Computed values

Ta6Nb5Rh [Immm, No. 71], (011) face by r2SCAN -> E_surf 2.8 J/m2
Tl2Cu2SnTe4 [Fmm2, No. 42], (100) face by r2SCAN (remark: perhaps lowered by a distortion) -> E_surf 0.2 J/m2
TaNb4Ge3 [I4/mcm, No. 140], (111) face by r2SCAN -> E_surf 2.1 J/m2
CdIn2GeN4 [I-42m], (001) surface by r2SCAN (remark: may be polar) -> E_surf 1.9 J/m2
Bi2WO6 [Aea2, No. 41], (131) face by r2SCAN (remark: may be polar) -> E_surf 1.1 J/m2
ZnAlSbSe [R3m, No. 160], (01-18) face by r2SCAN+rVV10 -> E_surf 0.6 J/m2
PrPd2Sn4 [Cmcm, No. 63], (510) face by r2SCAN+rVV10 -> E_surf 1.1 J/m2
In2HfO5 [Pnma], (011) surface by r2SCAN -> E_surf 1.0 J/m2